According to r2SCAN+rVV10, InGeTe3 (P-31m) (remark: doubtful) has a hole mass (harmonic mean over directions) of 0.287 m_e.
According to HSEsol, MgBrAt (C2/m) (remark: doubtful) has a hole mass (harmonic mean over directions) of 0.617 m_e.
According to mBJ, Cu2Ga2TeS3 (C2) has a hole mass (harmonic mean over directions) of 0.568 m_e.
At the PBEsol level, K4I3Cl (Pm-3m) shows a hole mass (harmonic mean over directions) of 1.035 m_e, a shear modulus (Hill average) of 6.66 GPa, a Young's modulus (Hill average) of 17.06 GPa, a highest zone-centre vibration of the computed cell of 126.0 cm⁻¹, a Poisson's ratio (Hill average) of 0.281 and a longitudinal speed of sound in a polycrystal of 2.733 km/s.